First-principles data

Task: estimate the LDA result for orthorhombic ordered Hf0.5Ti0.5Ge in Amm2.
Answer: electronic DOS in a window of about ±0.2 eV centered on the Fermi energy 0.440 states/eV per atom and Fermi-surface average of vF 3.894 10⁵ m/s

Task: estimate the r²SCAN result for PtCuAl3 in P-3m1.
Answer: electronic DOS in a window of about ±0.2 eV centered on the Fermi energy 0.157 states/eV per atom

Task: estimate the PBE result for tetragonal NbSF2 in P4/mmm (-1.5% biaxial strain in the (001) plane).
Answer: electronic DOS in a window of about ±0.2 eV centered on the Fermi energy 0.434 states/eV per atom and Fermi-surface average of vF 5.229 10⁵ m/s

Task: estimate the LDA (VWN) result for Ta3Ti2C5 in C2/m.
Answer: electronic DOS in a window of about ±0.2 eV centered on the Fermi energy 0.308 states/eV per atom